bare Si(111), with adatoms and rest atoms (2×2), surface Si atom (bonded to 3 Si, and to Cl of the adsorbate; 0.3 Å above the adsorbate-free surface's top heavy atom) beside reacted BCl3 (split into BCl2 (on Si) and Cl (on Si)), coverage 0.65 per nm² by PBEsol ΔSCF on r2SCAN+rVV10 geometries (remark: its lab check passed, but had no case like this; the real surface's full reconstruction is left out; other products may be lower) => Si 2p3/2 BE (vs. E_vac of the adsorbate-free surface, one-point calibration to experiment) 105.32 eV, ΔE_B(Si 2p3/2) relative to the substrate line 1.09 eV
surface-fluorinated monoclinic HfO₂(001) bearing 7.6 bridging fluorine atoms per square nanometer, Si atom (in H6NSi2; bonded to 3 H and N; one of 2 alike) of reacted trisilylamine (split into H6NSi2 (on Hf) and SiH3 (on O)), areal coverage of 0.95 per square nanometer by r2SCAN ΔSCF on r2SCAN+rVV10 geometries (remark: its lab check passed, but had no case like this; one of several forms of this termination; the surface is metastable, as it has a lower form; other products may be lower) => Si 2p3/2 BE (vs. E_vac of the adsorbate-free surface, one-point calibration to experiment) 106.22 eV
Si₀.₅Ge₀.₅(100)-p(2×2) (clean, asymmetric-dimer model), surface Si atom (bonded to Si and 2 Ge, and to Cl of the adsorbate; 0.7 Å below the adsorbate-free surface's top heavy atom) beside intact adsorbed HfCl4, areal coverage of 0.82 per square nanometer by PBEsol ΔSCF on r2SCAN+rVV10 geometries (remark: its lab check passed, but had no case like this; one random arrangement of the alloy) => Si 2p3/2 BE (vs. E_vac of the adsorbate-free surface, one-point calibration to experiment) 104.89 eV, ΔE_B(Si 2p3/2) relative to the substrate line 0.60 eV
bare (0001) β-Si₃N₄, surface Si atom (bonded to 3 N, and to N of the adsorbate; 0.2 Å below the adsorbate-free surface's top heavy atom; one of 2 alike) beside reacted HfCp(NMe2)3 (split into C11H22HfN3 (on N and Si) and H (on N)), areal coverage of 0.67 per square nanometer by r2SCAN ΔSCF on r2SCAN+rVV10 geometries (remark: its lab check passed, but had no case like this; the surface is metastable, as it has a lower form; other products may be lower) => Si 2p3/2 BE (vs. E_vac of the adsorbate-free surface, one-point calibration to experiment) 106.37 eV, ΔE_B(Si 2p3/2) relative to the substrate line -0.44 eV, ΔBE_initial(Si 2p3/2) vs. substrate peak -0.36 eV, final-state contribution to the Si 2p3/2 core-level shift relative to the substrate peak -0.08 eV
bare NiSi (010) substrate (Pnma axes, b < a, c), surface Si atom (bonded to 6 Ni and Si, and to Hf of the adsorbate; 1.4 Å below the adsorbate-free surface's top heavy atom) beside intact adsorbed HfI4, areal coverage of 0.89 per square nanometer by PBEsol ΔSCF on r2SCAN+rVV10 geometries (remark: its lab check passed, but had no case like this; the thin slab distorts; the surface is metastable, as it has a lower form; partly dissociated, with a bond stretched by over 18%; at best metastable, as a reacted form is lower) => BE(Si 2p3/2) relative to the Fermi edge with single-line experimental calibration 99.76 eV, ΔE_B(Si 2p3/2) relative to the substrate line -0.01 eV